Simulation summary

GeSi7 (Pmm2), at 3 GPa | PET-OMat-S (machine-learned potential) (remark: without LO-TO splitting) | top zone-centre optical mode: 514 cm⁻¹